Simulation summary

[r2SCAN-D4//ωB97X-D3(BJ)] gas-phase dissociative ionization e⁻ + AlMe2(tBu) → AlMe2 + tBu⁺ + 2 e⁻ (remark: not checked against measurements): 0 K thermochemical limit for the reaction = 9.37 eV
[B2GP-PLYP-D3(BJ)//ωB97X-D3(BJ)] the gas-phase dissociative ionization e⁻ + RhCp(NCMe) → RhCp⁺ + MeCN + 2 e⁻, NCMe: acetonitrile (remark: not checked against measurements): 0 K thermochemical limit for the reaction = 7.62 eV
[r2SCAN-D4//ωB97X-D3(BJ)] gas-phase dissociative ionization e⁻ + ZnEt2(NCMe) → ZnEt2 + MeCN⁺ + 2 e⁻, NCMe: acetonitrile (remark: not checked against measurements): 0 K thermochemical limit for the reaction = 11.89 eV
[r2SCAN-D4//ωB97X-D3(BJ)] gas-phase dissociative electron attachment e⁻ + Al(CH2Ph)Cl2 → AlCl2⁻ + CH2Ph (remark: not checked against measurements): 0 K thermochemical limit for the reaction = 0.63 eV
[B2GP-PLYP-D3(BJ)//ωB97X-D3(BJ)] gas-phase ion-pair formation e⁻ + SbH2(NHMe) → SbH(NHMe)⁺ + H⁻ + e⁻ (remark: not checked against measurements): 0 K thermochemical limit for the reaction = 8.95 eV
[r2SCAN-D4//ωB97X-D3(BJ)] the gas-phase ion-pair formation e⁻ + HfEt(NMe2) → Hf(NMe2)⁺ + C2H5⁻ + e⁻ (remark: not checked against measurements; the spin-orbit correction may lower a closed shell slightly too much): 0 K thermochemical limit for the reaction = 9.01 eV
[ωB97M-V//ωB97X-D3(BJ)] electron-impact fragmentation of BH3(PH3) gas into the cation BH2(PH3)⁺ and the atomic anion H⁻ (remark: not checked against measurements): 0 K thermochemical limit for the reaction = 9.81 eV
[CCSD(T)//ωB97X-D3(BJ)] the gas-phase ion-pair formation e⁻ + VO2(OH) → VO(OH)⁺ + O⁻ + e⁻ (remark: not checked against measurements; some of this molecule's thresholds have a large triples correction): 0 K thermochemical limit for the reaction = 12.59 eV